r2SCAN+rVV10 gives the reaction Si2H6 → SiH3* + SiH3* (dissociative adsorption) on clean platinum (111) surface (A = 1.07 nm² per surface cell) (remark: not checked against measurements; its electronic state is in doubt; other bonds change too) an energy of reaction, from isolated reactants to product of -5.40 eV.

RPBE//rev-vdW-DF2 gives the reaction MoOBr4* → MoBr4* + O* on Mo/Si-terminated tetragonal MoSi2(110) an E_a from the adsorbed reactant of 0.79 eV and an apparent activation barrier, referenced to the gas-phase reactant of -2.74 eV.

HISS gives titanium-site gold in rutile (titanium dioxide) (spin moment 1 μB at q = 0, 0 μB at q = -1, metastable structure at q = 0 and -1) (remark: one charge is never the lowest (negative U); depends on the cell's size; a lower state was found) a configuration-coordinate difference ΔQ between the q = 0 and q = -1 equilibrium geometries of 2.09 amu^½ Å and a max. atomic displacement, 0/-1 of 0.26 Å.

LC-ωPBE-D3(BJ)/SMD//B3LYP-D4 gives Ga–O bond scission in GaF2(H2O)-OGa(OH)2(H2O), a molecular model of Ga2O3, via acidic hydrolysis with H3O⁺ in water (with 3 extra water molecules treated explicitly, 1 mol L⁻¹ etchant, via hydrolysis) (remark: this method missed its lab check; includes the metal's uptake of water; the metal may hold too few waters; forms with a further bridge, which can be much lower, were left out) a ΔG of the reactant complex vs. separated reactants (25 °C) of -24.8 kJ mol⁻¹ and a Gibbs energy ΔG of the post-reactive complex relative to the reactants at infinite separation (25 °C) of -12.8 kJ mol⁻¹.